First-principles data

Crystal; System; Method; Remark; Result
reduced-density amorphous InGaZnO4 (ρ = 5.53 g cm⁻³); "O atom (bonded to 3 In and 1 Zn; 3.63 Å from the defect) at interstitial H (charge +1; as a hydroxyl; nearest metals Zn at 2.5 Å, In at 2.6 Å, In at 2.6 Å, In at 2.7 Å and Ga at 2.9 Å)"; r²SCAN; "not checked against measurements; a learned potential made the glass; without the cell's charged background, about 0.2 eV higher per unit of positive charge; with the core hole its sign may differ"; "initial-state O 1s core-level shift (CLS) from the mean O binding energy in the defect-free film 0.06 eV; initial-state O 1s core-level shift (CLS) from the same atom's binding energy in the pristine structure 0.02 eV"
amorphous SiO2 with 4.1 OH groups/nm²; "C atom (in C3H6O; bonded to 3 H and C; C-C 1.51 Å) of reacted acetone (inserted into a surface Si-O bond), coverage 0.69 per nm²"; PBEsol ΔSCF on r2SCAN+rVV10 geometries; "its lab check passed, but had no case like this; one small patch, and a learned potential made the glass; the surface is metastable, as it has a lower form; other products may be lower"; C 1s core-level binding energy (CLBE, from the surface's pre-adsorption vacuum level, aligned to one measured peak) 290.39 eV